Calculated properties

YRhO3 (Cmcm), (131) surface by r2SCAN (remark: may be polar) -> surface energy γ 1.85 J m-2
orthorhombic intermetallic Mn5FeCo6 (150) surface (Cmmm) by r2SCAN -> surface energy γ 2.34 J m-2
orthorhombic cesium indium bromide CsIn3Br6 (120) surface (Pnnm) by r²SCAN+rVV10 (remark: perhaps lowered by a distortion) -> surface energy γ 0.19 J m-2
TlAlAs2S5 (P1), (111) surface by r2SCAN -> surface energy γ 0.20 J m-2
Zr4MoGe3 (I4/mcm), (112) surface by r2SCAN -> surface energy γ 1.95 J m-2
rhombohedral cesium lanthanum oxide CsLaO2 (10-17) surface (R-3m) by r²SCAN+rVV10 -> surface energy γ 0.58 J m-2
La2MnN3 (Immm), (110) surface by r²SCAN+rVV10 -> surface energy γ 1.20 J m-2
rhombohedral lithium copper zinc telluride LiCuZnTe2 (10-11) surface (R3m) by r2SCAN -> surface energy γ 0.26 J m-2
tetragonal actinium copper antimonide AcCuSb2 (112) surface (P4/nmm) by r²SCAN+rVV10 -> surface energy γ 0.93 J m-2
triclinic cobalt nickel silicide Co3NiSi4 (001) surface (P1), spin polarisation off by r2SCAN -> surface energy γ 1.46 J m-2
CaPb3 (Pm-3m), (111) surface by r2SCAN -> surface energy γ 0.46 J m-2
triclinic cesium lead indium bromide Cs6Pb5InBr18 (01-2) surface (P-1) by r2SCAN -> surface energy γ 0.15 J m-2
orthorhombic SrY2PO2N3 (001) surface (Fmm2) by r2SCAN (remark: may be polar) -> surface energy γ 1.65 J m-2
scrutinyite (lead dioxide), (120)-oriented surface by r²SCAN+rVV10 -> surface energy γ 1.20 J m-2
spinel cadmium thioaluminate (311) surface (Fd-3m), alternate slab termination by r²SCAN+rVV10 (remark: perhaps lowered by a distortion) -> surface energy γ 0.79 J m-2
aluminum antimonide (211) surface by r²SCAN+rVV10 (remark: may be polar) -> surface energy γ 1.02 J m-2
tetragonal hafnium antimonide Hf2Sb (110) surface (P4/nmm) by PBEsol -> surface energy γ 1.51 J m-2
AlP (P2/m), (001) surface by r2SCAN -> surface energy γ 0.38 J m-2
Mn2C (Pnnm), (111) surface by r2SCAN -> surface energy γ 2.09 J m-2
rhombohedral lutetium oxide (01-12) surface (R-3c) by r2SCAN -> surface energy γ 1.34 J m-2
rhombohedral thallium niobium selenide Tl2NbSe2 (0001) surface (R3m) by r²SCAN+rVV10 -> surface energy γ 0.34 J m-2
monoclinic Na6(BO4)(BO3) (Pc), (110)-oriented surface by r2SCAN -> surface energy γ 0.52 J m-2
GaAlSe3 (R3m), (10-17) surface by r²SCAN+rVV10 -> surface energy γ 0.56 J m-2
RaTiO3 (Pbcm), (010) surface by r2SCAN -> surface energy γ 0.63 J m-2
monoclinic magnesium manganese oxide Mg5MnO6 (10-1) surface (C2/m) by r²SCAN+U -> surface energy γ 1.01 J m-2
hexagonal Nd3BeAlSe3S4 (10-10) surface (P63mc) by r2SCAN -> surface energy γ 0.52 J m-2
monoclinic PbIn16Se7S16 (100) surface (C2) by r2SCAN -> surface energy γ 0.34 J m-2
Li2CuAl (Pmmm), (101) surface by PBEsol -> surface energy γ 0.79 J m-2
rhombohedral Ba6Cd2As2S5 (0001) surface (R-3m) by r2SCAN -> surface energy γ 0.52 J m-2
orthorhombic zirconium manganese germanide ZrMnGe (210) surface (Pnma) by r2SCAN -> surface energy γ 1.64 J m-2
chalcopyrite AgGaSe2 (I-42d), (102) surface by r²SCAN+rVV10 -> surface energy γ 0.51 J m-2
triclinic Nb3Te2Br4 (010) surface (P-1) by r²SCAN+D4 -> surface energy γ 0.19 J m-2